{"compound": "GB diffusion of Ti in bcc Mo (along the Σ5(310)[001] STGB)", "method": "GGA-PBEsol", "remark": "the same calculation in r2SCAN missed its lab check", "E_seg relative to the most stable bulk Mo site (negative = bound) [eV]": 0.06}